Calculated properties

Q: What does r2SCAN meta-GGA give for a (110)-oriented surface of Cr2WV (space group Fm-3m) (film 4.2 angstroms in thickness)?
A: The work function Φ is 4.66 eV.

Q: What does DFT (PBEsol) give for the point defect C_N in ZrLaN2 (space group R-3m) (on 1 of 14 sublattice sites)?
A: The substitution energy E_sub is 2.79 eV.

Q: What does r2SCAN meta-GGA give for the point defect Ar_i (q = 0) in scandium antimonide (ScSb) (space group P63/mmc) (32-atom cell, Sb-rich growth conditions)?
A: The formation energy is 6.69 eV.

Q: What does r2SCAN meta-GGA give for the point defect N_O (next to 1 Cd and 3 Zn) in Zn5CdO6 (space group C222) (on 1 of 12 sublattice sites)?
A: The cell length a is 4.628 Å, the length of lattice vector b is 13.89 Å, the c is 4.653 Å, the average distance from the impurity site to the 4 nearest atoms is 2.019 Å and the volume change per atom is 0.156 %.

Q: What does vdW-DF3-opt2 give for a (010)-oriented surface of Pd2PtLa2 (space group Immm) (film 13.3 angstroms in thickness)?
A: The work function Φ is 3.82 eV.

Q: What does DFT (PBEsol) give for the point defect Na_Si (q = 0) in LiNaSiH6 (space group P312) (simulation box of 72 atoms)?
A: The calculated largest eigenvalue gap in the neighborhood of the Fermi level is 1.478 eV and the calculated electronic gap between occupied and empty levels is 0.000 eV.

Q: What does DFT (PBEsol) give for Cl substituting for Te in Zr6RuTe2 (space group P31m) (1 in 6)?
A: The DOS within ~0.4 eV of EF is 0.827 states/eV per atom.

Q: What does mBEEF give for the point defect V_Ge (q = 0) in ordered Sn0.5Ge0.25Si0.25 (space group P63mc) (simulation box of 32 atoms)?
A: The DOS within ~0.4 eV of EF is 0.255 states/eV per atom.

Task: estimate the HSEsol result for the point defect Al_Pt in Ag3Pt (space group Pm-3m) (on 1 of 8 sublattice sites).
Answer: DOS within ~0.4 eV of EF 0.210 states/eV per atom

Task: estimate the HSE06 hybrid DFT result for the point defect Ti_V in VAgCs2S4 (space group Fddd) (on 1 of 4 sublattice sites) (remark: doubtful: a hybrid seldom loses a moment, so this one has probably kept a false state from its start).
Answer: calculated largest eigenvalue gap in the neighborhood of the Fermi level 2.285 eV, calculated electronic gap between occupied and empty levels 0.000 eV, total spin moment ms of the cell 0.000 μ_B and highest spin magnetic moment among all atomic sites 0.043 μ_B

Q: What does r2SCAN meta-GGA give for a (11-20)-oriented surface of CrMoW2N4 (space group P-6m2) (film 5.6 angstroms in thickness)?
A: The work function Φ is 4.34 eV.

Task: estimate the DFT-LDA result for ordered YIn0.75Ga0.25Al2 (space group I4/mmm) (remark: doubtful: it includes the strain energy of another functional's geometry).
Answer: E_f -0.46 eV atom⁻¹

Q: What does HSE06 hybrid DFT give for RhNbAs2 (space group Pnma)?
A: The DOS within ~0.4 eV of EF is 0.352 states/eV per atom.

Q: What does r2SCAN meta-GGA give for the point defect Mn_Hf in 1T-hafnium disulfide (space group P-3m1) (on 1 of 9 sublattice sites)?
A: The total spin moment ms of the cell is 3 μ_B and the highest spin magnetic moment among all atomic sites is 3.173 μ_B.

Task: estimate the r2SCAN+rVV10 result for a (100)-oriented surface of Mo4Zr (space group I4/m) (film 7.2 angstroms in thickness).
Answer: surface energy per unit area 2.95 J m-2

Task: estimate the r2SCAN meta-GGA result for the point defect Nb_Zr in InZr3C (space group Pm-3m) (with 8.33% niobium).
Answer: cell length a 4.548 Å and volume change per atom -1.285 %

Q: What does HSE06 hybrid DFT give for a (100)-oriented surface of ZnHf2 (space group I4/mmm) (film 11.2 angstroms in thickness) (remark: doubtful: it includes the strain energy of another functional's geometry)?
A: The surface energy per unit area is 2.09 J m-2.

Q: What does BEEF-vdW give for the point defect Pb_Ga in ordered LiIn0.5Ga0.5Se2 (space group I-4) (on 1 of 5 sublattice sites)?
A: The total spin moment ms of the cell is 0.999 μ_B and the highest spin magnetic moment among all atomic sites is 0.125 μ_B.

Q: What does DFT-LDA give for the point defect O_i (q = 0) in Nb2PtSe6 (space group C2/m) (27-atom supercell, elemental reference states) (remark: doubtful: it includes the strain energy of another functional's geometry)?
A: The formation energy is -1.31 eV.

Task: estimate the DFT-LDA result for the point defect V_Bi (q = 0) (site 2 of 2) in FeBi2TiO6 (space group R3) (simulation box of 30 atoms).
Answer: total spin moment ms of the cell 15 μ_B and highest spin magnetic moment among all atomic sites 4.089 μ_B

Q: What does r2SCAN+D3(BJ)-ATM give for Ga3AlN3As (space group Cm)?
A: The DOS within ~0.4 eV of EF is 0.052 states/eV per atom.

Task: estimate the revTPSS result for 9R perovskite barium metasilicate (remark: doubtful: it includes the strain energy of another functional's geometry).
Answer: E_f -2.86 eV atom⁻¹
When BaSiO3 (P212121) is measured, the formation enthalpy is -1623.6 kJ/mol (298 K).

Q: What does r2SCAN+SOC give for the point defect V_Sr (q = 0) (site 1 of 7) in ordered Ba0.0625Sr0.9375 (space group P4/mmm) (simulation box of 32 atoms)?
A: The DOS within ~0.4 eV of EF is 1.294 states/eV per atom.

Q: What does r2SCAN+D3(BJ) give for the (11-20) surface of Y2CF2 (space group P-3m1) (9.1 Å film)?
A: The surface energy per unit area is 1.82 J m-2.